Simulation summary

[DFT (r2SCAN)] Ir2PdNiSi2Ge2 [Pm]: density of states within about 0.4 eV of the Fermi level = 0.248 states/eV per atom
[DFT (PBEsol)] Ge4Si3C [R3m, No. 160]: density of states within about 0.4 eV of the Fermi level = 0.123 states/eV per atom
[DFT (PBEsol)] Al8Cr4Th [I4/mmm, No. 139], neutral Th(Al) (12-fold site), 26-atom cell: density of states within about 0.4 eV of the Fermi level = 0.754 states/eV per atom, net spin moment of the cell = 0.000 μB, largest spin moment on one atom = 0.000 μB
[DFT (PBE)] Ga3In2Sc3 [P-6m2, No. 187], Cd(In) (site 2 of 2), 25% Cd: density of states within about 0.4 eV of the Fermi level = 0.826 states/eV per atom
[PBE+D3(BJ)] Si2CGe [P-4m2, No. 115], neutral Si(C), 32-atom cell: density of states within about 0.4 eV of the Fermi level = 0.173 states/eV per atom
[GFN1-xTB (tight binding)] ordered Sn0.125Ge0.625Si0.25 [P3m1, No. 156], neutral V(Si) (next to 1 Ge and 3 Sn), 32-atom cell: density of states within about 0.4 eV of the Fermi level = 0.302 states/eV per atom
[DFT (PBEsol)] PtGe2 [Pnnm, No. 58], Bi(Ge), 1 in 16: density of states within about 0.4 eV of the Fermi level = 0.347 states/eV per atom
[rSCAN] Nb2CSn MAX phase, N(C), 25% N: density of states within about 0.4 eV of the Fermi level = 0.500 states/eV per atom